Computed values

## zinc-blende gallium mononitride, (110) facet, 4.9 Å thick
DFT (PBEsol) results
surface formation energy: 2.02 J/m2

## L11 PtCu (R-3m), (11-20) surface, 5.4 Å film
MACE-MPA-0 (machine-learned potential) results
surface formation energy: 1.82 J/m2

## TiGeO4 (P-421m), (001) surface, 11.8 Å film
DFT (PBE) results
remark: doubtful: it includes the strain energy of another functional's geometry
surface formation energy: 1.81 J/m2

## high-temperature clinoenstatite (magnesium metasilicate) (C2/c), (001) facet, 9.8 Å thick
DFT-LDA results
remark: doubtful: it includes the strain energy of another functional's geometry
surface formation energy: 1.28 J/m2

## monoclinic ordered Zr₀.₅Ti₀.₅O₂ (C2/m), (100) facet, 15.2 Å thick
rigid-ion Morse (force field) results
surface formation energy: 1.63 J/m2

## CuPt-type In₀.₅Al₀.₅P, (112̄0) facet, 8.0 Å thick
PET-OMAD-S (machine-learned potential) results
surface formation energy: 0.80 J/m2

## L12 Pd₃Co, (111) facet, 8.9 Å thick
LDA (VWN) results
remark: doubtful: it includes the strain energy of another functional's geometry
surface formation energy: 1.95 J/m2

## rhombohedral PdMgO₂ (R3̄m), (101̄0) facet, 5.3 Å thick
DFT (PBEsol) results
surface formation energy: 0.74 J/m2

## hexagonal lanthanum trichloride (P6₃/m), (0001) facet, 4.4 Å thick
DFT (r2SCAN) results
surface formation energy: 0.18 J/m2

## monoclinic ordered Ga₀.₂₅Al₀.₇₅P₀.₂₅As₀.₇₅ (Cm), (010) facet, 6.0 Å thick
WC results
surface formation energy: 0.86 J/m2

## orthorhombic PdPtSi₂ (Pmn2₁), (010) facet, 5.5 Å thick
DFT-LDA results
surface formation energy: 1.90 J/m2

## tetragonal Be₂CaGe₂ (P4/nmm), (100) facet, 4.0 Å thick
DFT-LDA results
remark: doubtful: it includes the strain energy of another functional's geometry
surface formation energy: 1.31 J/m2

## columbite titanium(IV) oxide, (100) facet, 4.5 Å thick
DFT (PBEsol) results
surface formation energy: 1.21 J/m2
experimental value: TiO2 (rutile, P42/mnm): mean surface energy = 2.2 J/m² (surface enthalpy)

## rhombohedral ordered Ga₀.₅Al₀.₅Sb (R3m), (112̄0) facet, 4.4 Å thick
revPBE results
remark: doubtful: it includes the strain energy of another functional's geometry
surface formation energy: 0.36 J/m2

## NbWMo (P3m1), (11-20) surface, 4.5 Å film
SevenNet-l3i5 (machine-learned potential) results
surface formation energy: 2.53 J/m2

## delafossite AgAlO2 (R-3m), (11-20) surface, 4.4 Å film
PET-MAD-S 1.6 (machine-learned potential) results
surface formation energy: 1.51 J/m2